Calculated properties

When high-temperature CuCN is calculated with HSE06, on the structure from r2SCAN, the high-frequency dielectric constant (HSE06) is 3.28.
When rhombohedral NaYS2 (R-3m) is calculated with HSE06, on the structure from r2SCAN+rVV10, the high-frequency dielectric constant (HSE06) is 4.63.